Simulation summary

* (01-120)-oriented Al4CdSSb4 surface [R3m], CdS termination above Al4Sb4, from the bulk band edges: HSE06 hybrid DFT conduction band minimum below the vacuum level 3.95 eV